Calculated properties

r²SCAN gives the Co$_{Mg}$ defect in cubic magnesia (MgO) (Fm$\bar{3}$m) (in its lowest form at each charge) (remark: not checked against measurements) a relaxation volume in charge state -1 with the Fermi level at the valence band maximum of 3.2 Å3 and a relaxation volume at charge -1, Fermi level at the bottom of the conduction band of -6.6 Å3.